According to rev-vdW-DF2, oxygen adatom on CH2CHCH2-precovered iridium (111) (2.9 × 10¹⁴ CH2CHCH2 per cm²) (1.03 nm² cell) has a Bader charge on the adsorbate (net) of -0.82 e, a ΔΦ (after minus before adsorption) of 0.10 eV and a harmonic ν_max of the adsorbate of 485 cm⁻¹.